diamond cubic Si (Fd-3m), S on Si's site next to interstitial C, net spin 1 μB at charge +1 and 0 μB at charge 0 | HISS (remark: the same atoms are lower as another defect) | mass-weighted displacement ΔQ between the charge states (+1/0): 1.02 amu^½ Å | largest displacement of an atom between the charge states (+1/0): 0.08 Å
monoclinic HfO2, Pb dopant on a Hf site (Pb_Hf), N↑ − N↓ equivalent to 0 μB at q = 0 and 1 μB at q = -1 | DD-r2SCAN (remark: one charge is never the lowest (negative U)) | mass-weighted displacement ΔQ between the charge states (0/-1): 1.81 amu^½ Å | largest displacement of an atom between the charge states (0/-1): 0.15 Å
alpha-Al2O3, interstitial Ru (Ru_i), N↑ − N↓ equivalent to 1 μB at q = +1 and 2 μB at q = 0 | HSE06 (remark: the spin is unsure) | mass-weighted displacement ΔQ between the charge states (+1/0): 1.60 amu^½ Å | largest displacement of an atom between the charge states (+1/0): 0.14 Å
β-Si3N4, Ti dopant on a Si site (Ti_Si), N↑ − N↓ equivalent to 0 μB at q = 0 and 1 μB at q = -1 | HSE06 | mass-weighted displacement ΔQ between the charge states (0/-1): 1.05 amu^½ Å | largest displacement of an atom between the charge states (0/-1): 0.09 Å
low quartz (SiO2), Mg dopant on a Si site neighboring interstitial H (Mg_Si–H_i), N↑ − N↓ equivalent to 1 μB at q = +2 and 0 μB at q = +1 | HISS (remark: it has rearranged away from the named sites; the same atoms are lower as another defect) | mass-weighted displacement ΔQ between the charge states (+2/+1): 2.64 amu^½ Å | largest displacement of an atom between the charge states (+2/+1): 0.28 Å
4H-SiC, silicon divacancy (V_Si–V_Si), kk configuration on Si sites, total magnetic moment 3 μ_B for q = -1 and 4 μ_B for q = -2 | DD-r2SCAN (remark: the same atoms are lower as another defect; the spin is unsure; the pair isn't bound at some charges) | mass-weighted displacement ΔQ between the charge states (-1/-2): 3.44 amu^½ Å | largest displacement of an atom between the charge states (-1/-2): 0.47 Å
O-vacancy defect near the interface between Al2O3 and GaN(0001), depth 3.8 Å in a-Al2O3 from interface 2 with the N face (000-1) of GaN, site with 4 Al neighbours | HSE06 (remark: one site in one model; one charge is only metastable; the glass itself may hold the carrier; not converged with the cell's size; a lower structure may be missing; this method missed its lab check; includes rebonding) | mass-weighted displacement ΔQ between the charge states (+2/0): 8.9 amu^½ Å
bixbyite In2O3 (Ia-3, No. 206), P dopant on an O site (P_O), N↑ − N↓ equivalent to 1 μB at q = +2 and 0 μB at q = +1 | r2SCAN (remark: it has rearranged away from the named sites; one charge is never the lowest (negative U)) | mass-weighted displacement ΔQ between the charge states (+2/+1): 2.44 amu^½ Å | largest displacement of an atom between the charge states (+2/+1): 0.10 Å
interstitial H near the interface of SiO2 on Si(001) (model 3), 8.3 Å into the Si from interface 1, bonded to 2 Si at charge +1, bonded to 1 Si at charge -1 | HSE06 (remark: one site in one model; this method missed its lab check; includes rebonding) | mass-weighted displacement ΔQ between the charge states (+1/-1): 4.8 amu^½ Å
ZnGaInO4 (P2/m, No. 10), Ga vacancy (V_Ga), no cation disorder, net spin moment 0 μB in charge state -1 and 1 μB in charge state -2, charge state -1 being a metastable configuration | HSE06 (remark: one charge is never the lowest (negative U); the same atoms are lower as another defect; a lower electronic state was found) | mass-weighted displacement ΔQ between the charge states (-1/-2): 3.19 amu^½ Å | largest displacement of an atom between the charge states (-1/-2): 0.19 Å
monoclinic ZrO2 (P21/c, No. 14), Os dopant on a Zr site (Os_Zr), N↑ − N↓ equivalent to 2 μB at q = 0 and 1 μB at q = -1 | DD-r2SCAN | mass-weighted displacement ΔQ between the charge states (0/-1): 1.51 amu^½ Å | largest displacement of an atom between the charge states (0/-1): 0.15 Å
wurtzite GaN (P63mc), interstitial H, net spin 1 μB at charge 0 and 0 μB at charge -1 | r2SCAN (remark: one charge is never the lowest (negative U)) | mass-weighted displacement ΔQ between the charge states (0/-1): 2.10 amu^½ Å | largest displacement of an atom between the charge states (0/-1): 0.19 Å
w-AlN, Y dopant on an Al site neighboring an Al vacancy (Y_Al–V_Al), total magnetic moment 2 μB for q = +1 and 3 μB for q = 0, metastable configuration at q = +1 | r2SCAN (remark: the same atoms are lower as another defect; may be a broken-symmetry spin state; the spin is unsure) | mass-weighted displacement ΔQ between the charge states (+1/0): 1.64 amu^½ Å | largest displacement of an atom between the charge states (+1/0): 0.18 Å